| compound | symmetry | system | functional | result | observed |
|---|---|---|---|---|---|
| ordered Mg$_{0.75}$Zn$_{0.25}$O | Pm$\bar{3}$m | +2.4% uniaxial strain along [111] | DFT (PBEsol) | wavenumber of the lowest-lying optical phonon at the Brillouin zone centre (negative if imaginary) 176.3 cm⁻¹; mean clamped-ion dielectric constant 3.750; direction-averaged n(0) 1.937; double refraction (n$_e$ − n$_o$) 0.016 | - |
| hexagonal Na$_3$Sb | P6$_3$/mmc | -1.5% biaxial strain in the (0001) plane | PET-OMAD-S (machine-learned potential) | wavenumber of the lowest-lying optical phonon at the Brillouin zone centre (negative if imaginary) 47.24 cm⁻¹ | - |
| LiFeN | P63mc | +1.5% uniaxial strain along [0001], other dimensions held | DFT (PBEsol) | wavenumber of the lowest-lying optical phonon at the Brillouin zone centre (negative if imaginary) 57.27 cm⁻¹ | - |
| ordered Hf$_{0.5}$Ti$_{0.5}$O$_2$ | P4/mmm | - | DFT (LDA) | wavenumber of the lowest-lying optical phonon at the Brillouin zone centre (negative if imaginary) -313.2 cm⁻¹; mean clamped-ion dielectric constant 7.690; direction-averaged n(0) 2.773 | Hf0.5Ti0.5O2 (orthorhombic, Pbcn): refractive index 2.2 (film, at 550 nm, annealed, XPS Hf:Ti 0.38:0.62) |
| C15 Zn$_2$Zr | - | at 7.5 GPa | DFT (PBEsol) | wavenumber of the lowest-lying optical phonon at the Brillouin zone centre (negative if imaginary) 112.9 cm⁻¹ | - |
| BiSbSe2Te | - | sheet | PET-OMat-S+D3(BJ) (machine-learned potential) | wavenumber of the lowest-lying optical phonon at the Brillouin zone centre (negative if imaginary) 48.18 cm⁻¹ | - |
| MgLi$_2$Sb | P4/mmm | - | PET-OMAD-S (machine-learned potential) | wavenumber of the lowest-lying optical phonon at the Brillouin zone centre (negative if imaginary) 125.8 cm⁻¹ | - |
| Cd$_3$HgS$_3$Se | P3m1 | - | PET-OMat-S+D3(BJ) (machine-learned potential) | wavenumber of the lowest-lying optical phonon at the Brillouin zone centre (negative if imaginary) 25.15 cm⁻¹ | - |
| TiS | P$\bar{6}$m2 | -1% uniaxial strain along [0001] | PET-OMAD-S (machine-learned potential) | wavenumber of the lowest-lying optical phonon at the Brillouin zone centre (negative if imaginary) 367.7 cm⁻¹ | - |
| NaAlH4 | I41/a | - | PET-MAD-S 1.6 (machine-learned potential) | wavenumber of the lowest-lying optical phonon at the Brillouin zone centre (negative if imaginary) 122.2 cm⁻¹ | - |
| Al$_2$Ga$_2$N$_3$Sb | Pm | - | DFT (r2SCAN) | wavenumber of the lowest-lying optical phonon at the Brillouin zone centre (negative if imaginary) 78.73 cm⁻¹ | - |
| pyrochlore Ti$_2$La$_2$O$_7$ | Fd$\bar{3}$m | +1% biaxial strain in the (001) plane | MACE-MPA-0 (machine-learned potential) | wavenumber of the lowest-lying optical phonon at the Brillouin zone centre (negative if imaginary) -179.3 cm⁻¹ | - |
| MoW$_2$Si$_6$ | C2/m | - | SevenNet-l3i5 (machine-learned potential) | wavenumber of the lowest-lying optical phonon at the Brillouin zone centre (negative if imaginary) 102.3 cm⁻¹ | - |
| In2GaAlO6 | Cm | - | MACE-MPA-0 (machine-learned potential) | wavenumber of the lowest-lying optical phonon at the Brillouin zone centre (negative if imaginary) 75.31 cm⁻¹ | - |
| Ta$_2$O$_5$ | Pbam | - | DFT (PBEsol) | wavenumber of the lowest-lying optical phonon at the Brillouin zone centre (negative if imaginary) 51.56 cm⁻¹; mean clamped-ion dielectric constant 3.998; direction-averaged n(0) 2.000 | Ta2O5 (phase not stated): electronic permittivity 4.84 (refractive index squared), refractive index 2.24 (single crystal, at 514.5 nm) |
| Ni$_6$MoNb | P$\bar{6}$m2 | - | MACE-MPA-0 (machine-learned potential) | wavenumber of the lowest-lying optical phonon at the Brillouin zone centre (negative if imaginary) 99.55 cm⁻¹ | - |
| AlInO$_3$ | C2/m | - | MACE-MPA-0+D3(BJ) (machine-learned potential) | wavenumber of the lowest-lying optical phonon at the Brillouin zone centre (negative if imaginary) 78.51 cm⁻¹ | - |
| Nb2NiCo3 | P63/mmc | - | PET-OMat-S (machine-learned potential) | wavenumber of the lowest-lying optical phonon at the Brillouin zone centre (negative if imaginary) -43.67 cm⁻¹ | - |
| SiCO$_4$ | Cmmm | - | DFT (LDA) | wavenumber of the lowest-lying optical phonon at the Brillouin zone centre (negative if imaginary) -633.0 cm⁻¹; mean clamped-ion dielectric constant 4.998; direction-averaged n(0) 2.236 | - |
| wurtzite GaSb | - | - | MACE-MPA-0+D3(BJ) (machine-learned potential) | wavenumber of the lowest-lying optical phonon at the Brillouin zone centre (negative if imaginary) 44.95 cm⁻¹ | - |
| Al$_2$GaAs$_3$ | P3m1 | +0.8% uniaxial strain along [1-100] | DFT (PBEsol) | wavenumber of the lowest-lying optical phonon at the Brillouin zone centre (negative if imaginary) 60.17 cm⁻¹ | - |
| TiSnSr$_3$O$_7$ | I4mm | - | rigid-ion Morse (force field) | wavenumber of the lowest-lying optical phonon at the Brillouin zone centre (negative if imaginary) 78.73 cm⁻¹ | - |
| CaMg4Ta | P-6m2 | - | MACE-MPA-0 (machine-learned potential) | wavenumber of the lowest-lying optical phonon at the Brillouin zone centre (negative if imaginary) 32.69 cm⁻¹ | - |
| NiPdMnGe | F$\bar{4}$3m | - | PET-OMat-S (machine-learned potential) | wavenumber of the lowest-lying optical phonon at the Brillouin zone centre (negative if imaginary) 106.3 cm⁻¹ | - |